Simulation summary

Q: What does r2SCAN+U shifted to the HSE06 gap give for Ta2WO6 (P42/mnm)?
A: The ordinary refractive index at 589 nm is 3.06 and the refractive index n_c at 589 nm is 5.30.

Task: estimate the r2SCAN meta-GGA result for Ta3Zn (P4/mmm, tetragonal).
Answer: R(450 nm) 51 %, R(550 nm) 55 %, R(633 nm) 60 % and R(650 nm) 61 %